DFT results

r2SCAN+rVV10 gives Cs₃Ti₁₂Al₂Sb₆ (space group No. 12) an enthalpy of formation of -0.44 eV per atom. HSE06 hybrid DFT gives AgGaV₂O₇ (space group No. 14) an enthalpy of formation of -1.97 eV per atom. r2SCAN meta-GGA predicts that LiSi₆N₄ (space group No. 9) has an enthalpy of formation of -0.86 eV per atom. r2SCAN meta-GGA predicts that Cu₃Zn₂TaO₆ (space group No. 12) has an enthalpy of formation of -1.59 eV per atom. r2SCAN meta-GGA gives Gd5Lu3O12 (space group R-3) an enthalpy of formation of -3.76 eV per atom. r2SCAN meta-GGA predicts that Cs3MoO5 (space group I4/mmm) has an enthalpy of formation of -2.02 eV per atom. r2SCAN+rVV10 predicts that In₄Te₃Se (space group No. 13) has an enthalpy of formation of -0.42 eV per atom. r2SCAN+rVV10 predicts that orpiment (As₂S₃) (space group No. 14) has an enthalpy of formation of -0.17 eV per atom. Experiment gives it a formation enthalpy of -83 kJ/mol, or -0.172 eV/atom (orpiment, single crystal, 298 K). r2SCAN meta-GGA predicts that Ta₂WAu (space group No. 129) has an enthalpy of formation of -0.12 eV per atom. r2SCAN+rVV10 predicts that Li₃Zn₄GaAl₂Si₁₀S₁₀ (space group No. 12) has an enthalpy of formation of -0.78 eV per atom. r2SCAN meta-GGA predicts that TaIn (space group No. 129) (spin-restricted) has an enthalpy of formation of 0.22 eV per atom. r2SCAN meta-GGA predicts that Pb3Ta4O13 (space group R3m) has an enthalpy of formation of -2.63 eV per atom.